According to r2SCAN+rVV10, NaTiO(AsO4) (P21/c) has a D_calc of 3.95 g cm⁻³, an energy relative to the most stable decomposition products of -38 meV atom⁻¹ and an atomization energy per atom of 5.28 eV atom⁻¹.